We ran transition-state theory on r2SCAN+rVV10 on the etch step (*O)SiCl3 + Cl2(g) → *OCl + SiCl4(g) (Cl2 breaking the last Si-O back bond; once the site has reacted with 2 HCl) on α-cristobalite SiO<sub>2</sub>(101) surface with 4.9 single silanols/nm² (lateral cell size: 1.63 nm²) (remark: this method missed its lab check on barriers; a lower path may exist) and found that its log₁₀[r(1 Torr, 25 °C)/s⁻¹] for reaction from the gas phase (r per free site) is -40.4, its log₁₀[r(1 Torr, 250 °C)/s⁻¹] for reaction from the gas phase (r per free site) is -22.3, its log₁₀[r(1 Torr, 600 °C)/s⁻¹] for reaction from the gas phase (r per free site) is -12.5, its log base 10 of the per-second reaction rate constant of the adsorbed species at 25 °C is -35.6, its log base 10 of the per-second reaction rate constant of the adsorbed species at 250 °C is -15.6 and its log base 10 of the per-second reaction rate constant of the adsorbed species at 600 °C is -4.9.